Calculated properties

compound  theory  formation enthalpy [eV atom⁻¹]
Heusler Ni2ZrAl  GGA-PBEsol  -0.6